Calculated properties

compound; symmetry; method; result
triclinic C₁₀H₇NS; P1̄, triclinic; HSE; "computed smallest valence-to-conduction band separation at the same k-point 4.10 eV; computed E_gap with SO coupling 4.04 eV"
orthorhombic Sr₂AgRhO₅; Cmcm, orthorhombic; r²SCAN; enthalpy of formation -1.7 eV/atom
tetragonal Sr₂Pt₄Ge₃Bi; P4̄m2, tetragonal; r²SCAN; density of states at the Fermi level with spin-orbit coupling 0.43 per eV per atom
Sc6NiSi2; P-62m; r²SCAN; "volume-normalised absorption cross-section of a small spherical particle in water over 400–700 nm 17 μm²/μm³; volume-normalised absorption cross-section of a small spherical particle in water over 700–1350 nm 6.9 μm²/μm³"